DFT results

monoclinic Hf$_{0.5}$Zr$_{0.5}$O$_2$, space group P21/c, doped with europium (6.25% of cation sites) and containing 1.56% compensating oxygen vacancies, relaxed lattice parameters and positions (zero stress), one Hf$_{15}$Zr$_{15}$Eu$_2$O$_{63}$ SQS, no configurational averaging by LDA (remark: not checked against measurements) -> ε$_∞$ (mean) 5.07
HfO$_2$ in the tetragonal P42/nmc phase, epitaxially strained to the (111) plane of the polar phase at +1% biaxial strain, in its own lowest-energy orientation by PBEsol (remark: not checked against measurements) -> ε$_∞$ (mean) 5.16
Gd- and Ta-codoped o-ZrO$_2$ (Pca2₁), Gd at 12.5% and Ta at 12.5% of the cation sublattice, relaxed lattice parameters and positions (zero stress), one Zr$_{24}$Gd$_4$Ta$_4$O$_{64}$ SQS, no configurational averaging by HSE06 (remark: not checked against measurements) -> ε$_∞$ (mean) 4.67
tetragonal ZrO$_2$ in P42/nmc with Ga at 3.12% and Sc at 3.12% of the cation sites and O vacancies at 1.56% of the O sites for charge neutrality, relaxed lattice parameters and positions (zero stress), one Zr$_{30}$GaScO$_{63}$ SQS, no configurational averaging by r2SCAN (remark: not checked against measurements) -> ε$_∞$ (mean) 5.02